Task: estimate the r2SCAN+SOC result for a Ti4AgZn(1 1 0) slab (P4/mmm, No. 123) (film 8.3 angstroms in thickness).
Answer: work function 4.20 eV

Task: estimate the MACE-MPA-0+D3(BJ) (machine-learned potential) result for a Te-on-Ti substitution in antiferrodistortive SrTiO3 (1 in every 8 substituted).
Answer: substitutional energy 7.26 eV

Task: estimate the DFT-r2SCAN result for a Nb-on-Hf substitution in Mg2HfTiN4 (P2/m, No. 10) (1 in every 4 substituted).
Answer: lattice constant a 5.347 Å, b lattice parameter 3.085 Å, cell parameter along the c axis 5.331 Å, average distance from the dopant site to its 6 nearest neighbors 2.120 Å and ΔV_atom/V_atom -0.929 %

Q: What does AM05 give for a neutral O vacancy in Ru2BiO6 (P-31m) (27-atom cell, from the pure elements) (remark: doubtful: it includes the strain energy of another functional's geometry)?
A: The E_f is 3.30 eV.

Task: estimate the r2SCAN+D3(BJ) result for a sheet of WVS4 (Pmma) (2 layers).
Answer: energy of cleavage 0.51 J/m^2

Q: What does PBEsol+D3 give for a neutral O vacancy (site 4 of 5) in KMgH9C2O10 (P-1) (46-atom cell, from the pure elements) (remark: doubtful: it includes the strain energy of another functional's geometry)?
A: The E_f is 4.84 eV.

Task: estimate the DFT-HSE06 result for the (100) surface of Ga5PAs4 (I-4m2) (6.0 Å film).
Answer: calculated smallest valence-to-conduction band gap at the same k-point 1.430 eV
Measurements on bulk GaP0.2As0.8 (alloy, F-43m) find a band gap of 1.65 eV (300 K, direct, electroreflectance).

Task: estimate the DFT-PBEsol result for an IrGe2(1 1 0) slab (Fm-3m, No. 225) (film 12.5 angstroms in thickness).
Answer: work function 4.73 eV

Q: What does DFT-HSE06 give for a V4W(11-20) slab (R-3m, No. 166) (film 8.5 angstroms in thickness) (remark: doubtful: it includes the strain energy of another functional's geometry)?
A: The γ_surf is 2.81 J/m^2.

Q: What does PET-MAD-S 1.6 (machine-learned potential) give for Pb5SSe2Te2 (C2/m)?
A: The lowest optical-branch frequency at the BZ center (negative for an imaginary mode) is 23.70 cm-1.

Task: estimate the rev-vdW-DF2 result for the (010) surface of Pb3Zn2S5 (C2/m) (8.2 Å film).
Answer: ionisation energy 5.10 eV

Task: estimate the r2SCAN+SOC result for Sr3MgIn (Cmcm, No. 63) (remark: doubtful: it includes the strain energy of another functional's geometry).
Answer: formation enthalpy -0.27 eV per atom